DFT results

[DFT (PBEsol)] A15 Mo3Os, neutral Os antisite on the Mo site (OsMo), supercell of 32 atoms, under osmium-rich conditions: ΔEf = 0.37 eV
[DFT (PBEsol)] ordered Sn0.5Si0.5O2(110) slab (C2221), film thickness 5.1 Å: electron affinity (EA) = 5.53 eV
[PW91] magnesium hafnate (MgHfO3) (R3c) (remark: doubtful: it includes the strain energy of another functional's geometry): enthalpy of formation = -3.21 eV/atom
[DFT (PBEsol)] MnZn(110) slab (Pm-3m), film thickness 4.2 Å: average nearest-neighbor distance = 2.585 Å, extent of the slab's atomic coordinates along the surface normal = 2.673 Å, closest atom–atom distance = 2.585 Å
[DFT-LDA] ordered WS1.5Se0.5 (Pm), two-dimensional crystal, 2-layer-thick film: calculated minimum vertical band gap = 1.622 eV
[optB88-vdW] PtCuAsS2 (Cmc21), neutral S vacancy (VS) (next to 2 Cu and 2 Pt), 30-atom simulation cell, with respect to the elemental phases (remark: doubtful: it includes the strain energy of another functional's geometry): ΔEf = 2.46 eV
[PBE+D3(BJ)] In4TeSeS2 (P3m1): bulk modulus B0 = 27 GPa
[DFT (PBEsol)] ordered InP0.5Sb0.5(11-20) slab (R3m), film thickness 8.9 Å: electron affinity (EA) = 4.06 eV
[DFT (PBE)] face-centered cubic nickel(001) slab, film thickness 10.4 Å: N(E) within ~0.2 eV of EF = 1.599 states/eV per atom, spin polarisation in the vicinity of the Fermi level = -79.26 %, highest spin magnetic moment among all atomic sites = 0.751 Bohr magnetons
[WC] IrSn2 (Fm-3m): N(E) within ~0.2 eV of EF = 0.436 states/eV per atom, ⟨vF⟩ = 7.584 10⁵ m/s
[PBE0@PBE] ordered AlP0.5As0.5(11-20) slab (R3m), film thickness 7.9 Å: calculated band gap Eg = 2.55 eV
[DFT-LDA] tetragonal molybdenum dioxide(100) slab, film thickness 7.0 Å (remark: doubtful: it includes the strain energy of another functional's geometry): surface energy = 1.60 J/m²
[DFT (PBE)] Pb2SnSeTe2(10-10) slab (P-3m1), film thickness 3.9 Å: average nearest-neighbor distance = 2.938 Å, extent of the slab's atomic coordinates along the surface normal = 2.143 Å, closest atom–atom distance = 2.889 Å
[PET-OMat-S (machine-learned potential)] LaMnSi2 (Cmcm): enthalpy of formation = -0.62 eV/atom
[DFT (PBE)] CoPtGe2 (Pmn21), (100) surface, 5.4 Å film: average nearest-neighbor distance = 2.381 Å, extent of the slab's atomic coordinates along the surface normal = 3.644 Å, closest atom–atom distance = 2.326 Å
[r2SCAN meta-GGA] Li4Zn4AsP3 (P-43m): volume = 15.9 Å3/atom
[DFT (PBEsol)] Hf4Ti3IrSi8 (Pm): enthalpy of formation = -0.77 eV/atom
[r²SCAN+rVV10] V2S2SeTe (P3m1), neutral vanadium vacancy (Vac_V) (next to 6 S), 36-atom simulation cell, with respect to the elemental phases (remark: doubtful: it includes the strain energy of another functional's geometry): ΔEf = 5.04 eV
[DFT-LDA] Ge2SiP3 (Cm) (remark: doubtful: it includes the strain energy of another functional's geometry): enthalpy of formation = -0.04 eV/atom
[DFT (PBEsol)] Na4HgP2 (R-3m), neutral P self-interstitial (P_i), 28-atom simulation cell, with respect to the elemental phases: ΔEf = 1.16 eV
[DFT (PBEsol)] GaAlAs2 (Pmn21): calculated max. energy gap near EF = 0.825 eV, calculated HOMO-LUMO energy gap ΔEHL = 0.825 eV
[WC] Ta5Ge3 (Fmmm), neutral Ta vacancy (4-fold site), 32-atom cell: N(E) within ~0.4 eV of EF = 0.393 states/eV per atom
[Stillinger-Weber (force field)] Zn4Se2TeS (I-42m): aggregate shear-wave velocity VS = 2.560 km/s, θD from the mean sound velocity = 297.4 K
[DFT (PBEsol)] Si2CGe(11-20) slab (R3m), film thickness 8.4 Å: N(E) within ~0.2 eV of EF = 0.285 states/eV per atom